{"formula": "a-InGaZnO4", "case": "O atom (bonded to 1 In and 2 Ga at 1.88 to 2.21 Å), defect-free quenched configuration #2", "xc": "HSE06 on r²SCAN geometries", "remark": "such values missed their lab check; a learned potential made the glass", "¹⁷O NMR quadrupolar coupling parameter C_Q [MHz]": 3.30}